Computed values

In2MgSb(010) surface (#8), 8.2 Å slab / PBE+D3(BJ) (remark: doubtful: it includes the strain energy of another functional's geometry) / surface energy per unit area: 0.59 J m-2
CP4Zr4(100) surface (#139), 9.2 Å slab / PET-MAD-S 1.6 (machine-learned potential) / surface energy per unit area: 0.85 J m-2
ferroelectric NNaO2(010) surface, 13.5 Å slab / GGA-PBEsol / surface energy per unit area: 0.35 J m-2
AgCuNiSn(110) surface (#216), 4.4 Å slab / PET-OMat-S (machine-learned potential) / surface energy per unit area: 0.81 J m-2
IrTe2(110) surface (#12), 9.3 Å slab / GGA-PBEsol (remark: doubtful: it includes the strain energy of another functional's geometry) / surface energy per unit area: 1.12 J m-2
MgO (P42/mnm), (100) surface, 5.6 Å film / GGA-PBE / surface energy per unit area: 0.76 J m-2 [lab value: MgO (phase not stated): surface energy = 1.2 J/m² ((100) face, 77 K, effective fracture surface energy, in liquid N2, cleavage)]
HfSi4V(010) surface (#38), 8.9 Å slab / r²SCAN / surface energy per unit area: 1.75 J m-2
Co3O6Pd2Pt(100) surface (#12), 19.0 Å slab / LDA / surface energy per unit area: 2.47 J m-2